[DFT-PBEsol] magnesium oxide (#136), -1.5% uniaxial strain parallel to [110]: strain-induced change in total energy = 1.145 meV atom⁻¹, uniaxial stress σ (positive in tension) = -1.944 GPa
[DFT (r2SCAN)] MgZnO2 (P4/nmm), -3% biaxial strain in the (001) plane: strain-induced change in total energy = 17.88 meV atom⁻¹, ⟨σ∥⟩ (tension positive) = -10.65 GPa
[DFT-PBEsol] silver aluminum sulfide (#166), +2% biaxial strain in (0001), no Poisson relaxation: strain-induced change in total energy = 6.462 meV atom⁻¹, ⟨σ∥⟩ (tension positive) = 2.716 GPa
[DFT (r2SCAN)] ZrGeO4 (Cmmm), -0.75% biaxial strain in the (001) plane: strain-induced change in total energy = 1.745 meV atom⁻¹, ⟨σ∥⟩ (tension positive) = -3.012 GPa